When the Si-vacancy pair (Si_Al–v_Al) in α-Al2O3 in R-3c (charge -2, atom: O with 1 Si at 1.76 Å and 2 Al at 1.80 to 1.81 Å, 1.8 Å from the defect) is calculated with PBEsol ΔSCF on r2SCAN geometries (remark: such values missed their lab check), the change in oxygen 1s binding energy from its perfect-crystal value is -0.88 eV. We ran r2SCAN+rVV10 on Al-doped monoclinic Hf0.5Zr0.5O2 (P21/c) with Al on 12.5% of cation sites and charge-compensating vacancies on 3.12% of O sites (coherent with the (111) plane of the polar phase at -2% biaxial strain, in its own most stable orientation, one SQS supercell (Hf14Zr14Al4O62)) (remark: not checked against measurements; the monoclinic phase is strongly distorted) and found that its mean strain-clamped static permittivity, electronic plus ionic is 20.9, its clamped out-of-plane static permittivity, long axis ≈55° and twofold axis ≈55° from the film normal, normal within its acute angle is 19.3, its direction-averaged optical permittivity is 4.52, its smallest eigenvalue of the static εr tensor at zero strain change is 15.5, its intermediate principal static κ at fixed strain is 21.4 and its largest principal static dielectric constant at fixed strain is 25.6. We ran HSE06 on B replacing C (B_C) in CN4Si2 in Aea2 (remark: a further charge may be stable; not checked against measurements) and found that its maximum stable charge state is 0.00 e and its minimum stable charge q_min is -1 e. When Ni at the Σ5 (310)[001] symmetric tilt grain boundary in fcc Rh (substituting for Rh 2.3 Å from the boundary plane, one solute atom per 0.91 nm²) is calculated with r2SCAN (remark: this method missed its lab check), the solute binding energy relative to a substitutional site in bulk Rh, negative if bound is -0.01 eV. When a free pair of neutral rhodium and silver atoms (lowest-lying state found, rV(r)/(Z_1Z_2) in atomic units) is calculated with scalar-relativistic r2SCAN (remark: not checked against measurements), the interatomic screening function at 2.4 Å separation is -0.000135. We ran LDA on wurtzite GaN with 33.3% Sc on the cation sublattice ((0001) film, biaxial strain ε = +2%, one quasi-random cation arrangement in a Ga32Sc16N48 cell) (remark: not checked against measurements) and found that its static dielectric constant in the c-plane, strain-clamped is 11.41 and its static relative permittivity εr along c at constant strain is 15.42. We ran rev-vdW-DF2 on the CH2CO/Ni(111) adsorption system and found that its nearest surface Ni distance from adsorbate C is 1.90 Å, its nearest surface Ni distance from adsorbate O is 1.99 Å, its max. C-H bond length (adsorbate) is 1.12 Å, its d(C–C) in the adsorbate is 1.44 Å and its C–O bond distance in the adsorbate is 1.27 Å. When polar orthorhombic (Pca21) Hf0.5Zr0.5O2 with Gd on 3.12% of the cation sites and F on 1.56% of the anion sites (stress-free, one quasi-random Zr16Hf15GdO63F cell) is calculated with PBEsol (remark: not checked against measurements), the a-axis length is 5.253 Å, the lattice parameter b is 5.047 Å and the c-axis length is 5.072 Å. We ran HSE06 ΔSCF on r2SCAN+rVV10 geometries on an F atom (in F5W; bonded to W) of the adsorbed product of the step N-H* + WF6 → N-WF5* + HF on AlN(10-10), with one NH2 on each top Al and one H on each top N (coverage 1.08 per nm²) (remark: not checked against measurements; the product may have lower forms) and found that its F 1s XPS chemical shift referenced to the F atom bonded to W in the free WF6 molecule is -6.20 eV. We ran rev-vdW-DF2 on an ordered monolayer of the thiol C18H38S (R-SH → RS* + ½ H2, R = octadecyl) on adsorbate-free Cu(100) surface (Γ = 3.94 molecules nm⁻², 1/cell) (remark: not checked against measurements) and found that its work function Φ of the uncoated substrate is 4.82 eV. When GaMe3 adsorbed on Si0.5Ge0.5(100)-(2×1), with one Cl on each dimer atom (coverage 0.82 per nm², reacted: split into GaC2H6Cl (with Cl from the surface, on Cl) and CH3 (on Ge), 1 Ga-C bond opened) is calculated with rev-vdW-DF2//r2SCAN+rVV10 (remark: not checked against measurements; one random arrangement of the alloy; other products may be lower), the adsorption energy with surface reaction, referenced to the gas-phase molecule (exothermic negative) is -1.19 eV. We ran optB88-vdW//rev-vdW-DF2 on CH2CCH adsorbed on Co/Si-terminated CoSi2(110) (remark: the same calculation in rev-vdW-DF2 missed its lab check) and found that its formation energy ΔEf with respect to gaseous CH4 and H2 is 3.07 eV.